{"formula": "Cr3Mn3Zn2C2", "sg": "P-4m2", "xc": "revPBE", "remark": "doubtful: it includes the strain energy of another functional's geometry", "relative energy vs. P4mm ordering [meV per atom]": -6.538}
{"formula": "tetragonal Zr2CN", "sg": "P4/mmm", "case": "P4/mmm order with 22% unlike pairs", "xc": "PBEsol", "remark": "doubtful: it includes the strain energy of another functional's geometry", "relative energy vs. P4mm ordering [meV per atom]": 16.24}
{"formula": "orthorhombic SnPb3O4", "sg": "Imma", "xc": "LDA", "remark": "doubtful: it includes the strain energy of another functional's geometry", "relative energy vs. P4mm ordering [meV per atom]": -7.330}